Simulation summary

monoclinic ZrVS4 (Cm, No. 8) / HSE06+D3(BJ) / volume 18.8 Å³/atom
hexagonal TiZnGe (P-6m2, No. 187) / hybrid DFT (HSE06) (remark: doubtful: it relaxed to a cell whose proportions differ from the given one's by over 8%) / volume 15.2 Å³/atom
tetragonal Pd5SnAs (P4/mmm, No. 123) / HISS / calculated band gap 0.00 eV
rhombohedral Cd6ZnS2Se5 (R3m, No. 160) / r²SCAN+SOC / calculated band gap 1.00 eV
hexagonal SrPdSb (P-6m2, No. 187), +2% strain applied along the [1-100] axis / PET-OMAD-S (machine-learned potential) / wavenumber of the lowest-lying optical phonon at the Brillouin zone centre (negative if imaginary) 74.06 cm-1
tetragonal CdZnSnSe4 (I-4, No. 82), (001) plane strained biaxially by +2% / mBEEF / volume 29.0 Å³/atom
ZrSi2-type HfSi2, (010) plane strained biaxially by +1.5% / DFT (PBEsol) (remark: without LO-TO splitting) / maximum zone-center phonon frequency (no LO-TO splitting) 422 cm-1
hexagonal LaPtAs (P63/mmc, No. 194) / DFT (PBEsol) / wavenumber of the lowest-lying optical phonon at the Brillouin zone centre (negative if imaginary) -38.44 cm-1